First-principles data

With LDA, we obtain for Ge2S3Sn2Te [Pm] a mean electron mass of 0.35 electron masses.